First-principles data

[DFT-r2SCAN] orthorhombic Sc₈Fe₂Zn (Imm2, No. 44): DOS at the Fermi level = 0.65 per eV per atom
[DFT-r2SCAN] Mn4Ir2GaSi (P-4m2): DOS at the Fermi level = 0.21 per eV per atom
[r²SCAN+rVV10] orthorhombic La₂Se₅ (Cmcm, No. 63): DOS at the Fermi level = 0.16 per eV per atom
[DFT-r2SCAN] monoclinic Rh₂CuZn (Cm, No. 8): DOS at the Fermi level = 0.90 per eV per atom